* Ba<sub>2</sub>Sr<sub>3</sub>Pd(017) surface [No. 71]: DFT (r2SCAN) E<sub>surf</sub> 0.41 J/m2
* Hf<sub>3</sub>Si<sub>2</sub>(111) surface [No. 127]: DFT (r2SCAN) WF 4.18 eV
* MgNiMn3O8 [No. 31]: r2SCAN+U density 4.78 g/cm³, energy above the lowest-energy combination of other phases 13 meV/atom
* zinc-blende BeS: DFT (r2SCAN) maximum directional lattice thermal conductivity at 300 K from the Boltzmann transport equation with r2SCAN 149.82 W/m-K
* Ba2Bi [I4/mmm]: r2SCAN+rVV10 shear modulus 16 GPa, modulus of elasticity in tension 39 GPa
* SrMg2Sb2 [P-3m1]: hybrid DFT (HSE06) lattice contribution to the a-axis thermal conductivity at 300 K (HSE06 + BTE) 7.08 W/m-K, bb component of the lattice thermal conductivity tensor at 300 K (BTE with HSE06 force constants) 7.08 W/m-K, κ<sub>L</sub>,c (300 K, BTE, HSE06) 6.46 W/m-K, HSE06 BTE mean free path Λ<sub>50</sub> at 50% thermal conductivity accumulation at 300 K 40.0 nm, orientation-averaged phonon thermal conductivity at 300 K excluding phonon-isotope scattering (BTE with the HSE06 hybrid functional) 6.99 W/m-K, relative contribution of four-phonon processes to the scattering of heat-carrying modes at 300 K, from the Boltzmann transport equation with HSE06 12.0 %
* Mn<sub>2</sub>Ga<sub>3</sub>(121) surface [No. 83]: DFT (r2SCAN) E<sub>surf</sub> 0.89 J/m2
* K<sub>2</sub>GeTe<sub>4</sub> [No. 14]: hybrid DFT (HSE06) calculated bandgap energy 1.92 eV
* chalcopyrite GaSb<sub>0.5</sub>As<sub>0.5</sub>, start: r²SCAN: GW (G0W0 from r2SCAN) calculated bandgap energy 1.19 eV [experiment: GaSb0.5As0.5 (alloy, F-43m): band gap 0.81 eV]
* Rh<sub>2</sub>Pt<sub>5</sub>(111) surface [No. 12]: DFT (r2SCAN) WF 5.17 eV
* HfZr<sub>2</sub>N<sub>4</sub> [No. 62]: DFT (r2SCAN) calculated minimum direct energy gap 0.13 eV
* Sr<sub>2</sub>TaNb<sub>4</sub>O<sub>9</sub> [No. 123]: r2SCAN+rVV10 shear modulus 113 GPa, modulus of elasticity in tension 287 GPa
* Y4ZrN5 [I4/m]: DFT (r2SCAN) logarithmic moment ω<sub>log</sub> of the Eliashberg spectral function at the r2SCAN level 33.4 meV, λ<sub>L</sub> (clean limit, r2SCAN) 57 nm, r2SCAN superconducting coherence length in the clean limit 3915 nm, λ⟨ω²⟩ (r2SCAN) 612 meV²
* KTaWO6 [Ima2]: DFT (r2SCAN) density 5.88 g/cm³, energy above the lowest-energy combination of other phases -10 meV/atom, cohesive energy per atom 6.45 eV atom⁻¹
* Mn<sub>2</sub>Ir [No. 63]: r2SCAN+DMFT at 600 K with a fixed double counting visible light transmittance of a 10 nm metal film (DMFT) 14 %, paramagnetic gap from the DMFT optics calculation 0.0 eV, DMFT optical spectral weight below 0.5 eV relative to band theory 45 %, optical absorption coefficient α at λ = 5000 nm (DMFT) 30.8 per μm, DMFT reflectance at 5000 nm 85 %, DMFT solar absorptance of a flat surface 30.1 %
* Ag<sub>2</sub>PSe<sub>4</sub> [No. 121]: DFT (r2SCAN) root mean square Fermi velocity 2.64 10⁵ m/s, plasma frequency along the a axis 2.07 eV, plasma energy along the b direction 2.07 eV, unscreened plasma frequency along c 2.29 eV